First-principles data

- Al(dmap) adsorbed on Al/Cu-terminated θ-CuAl2(101), dmap: 1-dimethylamino-2-propoxide: rev-vdW-DF2 Al-N bond length within the adsorbate 2.11 Å, longest C-N bond length within the adsorbate 1.49 Å